Calculated properties

When Ba2Se3S (P1) is calculated with PET-OMat-S+D3(BJ) (machine-learned potential), the ΔHf is -1.43 eV per atom.
We ran r2SCAN on a (100) slab of InAg2BaSe4 (I-42m, No. 121) (3.6 Å film) and found that its vacuum work function is 5.99 eV.